First-principles data

Calculations on an O atom (bonded to 2 In and 2 Zn; to 2 In and 1 Zn without the defect; 3.28 Å from the defect) at an O vacancy holding two H (charge +2; as one H on metal and a hydroxyl; the missing O was bonded to 2 In and 2 Zn; nearest metals Zn at 1.9 Å, Zn at 2.0 Å, In at 2.3 Å, In at 2.7 Å and Ga at 3.5 Å) in a-InGaZnO<sub>4</sub> at a low density of 5.24 g/cm³ with LAK on r2SCAN geometries (remark: such values missed their lab check; a learned potential made the glass) yield a ¹⁷O QCC (C_Q) of -1.80 MHz.